Computed values

According to AM05, the (001) surface of monoclinic wolframite-type CuWO4 [P2/c] (7.5 Å film) (remark: not the ground state; doubtful) has a work function of 7.35 eV.

At the DFT-LDA level, the SrGe₂ (112̄0) surface [R3̄m] (8.2 Å thick film) shows an ionization energy of 3.48 eV.